Simulation summary

According to RPBE, θ-CuAl2(001)/WC-type TaN(0001) coincidence interface with Al and Ta terminations respectively, W on an Al site (one solute atom per 1.08 nm², with TaN strained 0.1% and -3.7% to fit a 3:15 surface-cell match at 15° rotation) (remark: not checked against measurements; an idealized interface, with no sites tried inside the TaN) has a segregation energy from a substitutional site in bulk CuAl2 (negative if bound) (most stable site) of -0.84 eV.